DFT results

According to PBEsol, HfIn2Ga in I-4m2 has an E_form of -0.2 eV/atom.
At the r²SCAN level, TiMo2Al2 in P4/mbm shows an E_form of -0.3 eV/atom.
According to optPBE-vdW, Au2MgS4 in I4_1/a (remark: doubtful: it includes the strain energy of another functional's geometry) has an E_form of -0.5 eV/atom.
According to r²SCAN+D3(BJ), cotunnite hafnium(IV) oxide in Pnma (remark: doubtful: it includes the strain energy of another functional's geometry) has an E_form of -3.7 eV/atom. Experiment gives HfO2 (monoclinic, P21/c) a formation enthalpy of -1145 kJ/mol.